When ordered Sn0.5Ge0.5 (P-3m1, #164) is calculated with GGA-PBEsol, the density of states within about 0.4 eV of the Fermi level is 0.239 states/eV per atom.